When tetragonal Cu1 Ga5 S8 [P-4] is calculated with r²SCAN, the shear modulus is 32 GPa and the Young's modulus is 80 GPa. When rhombohedral Al1 O3 Sb1 [R-3] is calculated with r2SCAN+rVV10, the shear modulus is 35 GPa and the Young's modulus is 85 GPa. We ran r²SCAN on monoclinic Al1 Cu1 S4 Zn2 [Pc] and found that its shear modulus is 36 GPa and its Young's modulus is 95 GPa. We ran r²SCAN on NaTi2TaN4 [P63/mmc] (no spin) and found that its shear modulus is 93.4 GPa and its Young's modulus is 242 GPa. When tetragonal Co32 Fe13 Li3 P2 Sn14 [P-4m2] is calculated with r²SCAN, the shear modulus is 85 GPa and the Young's modulus is 220 GPa. We ran r²SCAN on La7TbBi7IO32 [P1] and found that its shear modulus is 43 GPa and its Young's modulus is 116 GPa. When monoclinic Cd1 Hg2 Te3 [Cc] is calculated with r2SCAN+rVV10, the shear modulus is 13 GPa and the Young's modulus is 36 GPa. We ran r²SCAN on trigonal Be7 Li2 Nb2 O11 [P3m1] and found that its shear modulus is 141 GPa and its Young's modulus is 341 GPa. When Mg7GeSe2S6 [Fm-3m] is calculated with r2SCAN+rVV10, the shear modulus is 52 GPa and the Young's modulus is 128 GPa. When orthorhombic Ca1 Ge1 O4 Pb1 [Pnma] is calculated with PBEsol, the shear modulus is 29 GPa and the Young's modulus is 76 GPa. When CaLaScHfO6 [Pc] is calculated with r²SCAN, the shear modulus is 89 GPa and the Young's modulus is 228 GPa. We ran r2SCAN+U+rVV10 on monoclinic F15 Mn2 Ti2 [P2$_1$] and found that its shear modulus is 18 GPa and its Young's modulus is 43 GPa. We ran LDA on monoclinic C5 Mo1 Sc1 W2 Zr1 [Pm] and found that its shear modulus is 193 GPa and its Young's modulus is 483 GPa. We ran r²SCAN on BaBeO2 [Cmce] and found that its shear modulus is 38 GPa and its Young's modulus is 101 GPa. When rhombohedral Ca1 O2 Sr1 [R-3m] is calculated with r2SCAN+rVV10, the shear modulus is 70 GPa and the Young's modulus is 171 GPa. When CsHf2As3 [P-3m1] is calculated with r2SCAN+rVV10, the shear modulus is 40 GPa and the Young's modulus is 99 GPa. When LiCuNi2V2O8 [C2/m] is calculated with r2SCAN+rVV10, the shear modulus is 59 GPa and the Young's modulus is 154 GPa. We ran r2SCAN+rVV10 on rhombohedral Ag3 F6 In1 [R3] and found that its shear modulus is 10 GPa and its Young's modulus is 28 GPa. When orthorhombic Ag2 Hg2 Mg2 Na1 S10 Tl3 [C222] is calculated with r²SCAN, the shear modulus is 14 GPa and the Young's modulus is 38 GPa. When YCu3Al4O12 [Im-3] is calculated with r²SCAN, the shear modulus is 153 GPa and the Young's modulus is 377 GPa. We ran r²SCAN on BaTa2O3(PO4)2 [R-3m] and found that its shear modulus is 55 GPa and its Young's modulus is 137 GPa. When tetragonal Ca1 Gd5 N8 Y2 [I4/mmm] is calculated with r²SCAN, the shear modulus is 101 GPa and the Young's modulus is 248 GPa. We ran r²SCAN on CoIrAl2 [Fm-3m] and found that its shear modulus is 100 GPa and its Young's modulus is 258 GPa. We ran r²SCAN on rhombohedral Pd4 Y3 [R-3] and found that its shear modulus is 26 GPa and its Young's modulus is 72 GPa.